| formula | symmetry | case | functional | remark | highest phonon wavenumber at q = 0 (without LO–TO splitting) [1/cm] |
|---|---|---|---|---|---|
| tetragonal MgGeAs₂ | I4̄2d | external pressure of 1.5 GPa | r²SCAN | without LO-TO splitting | 304 |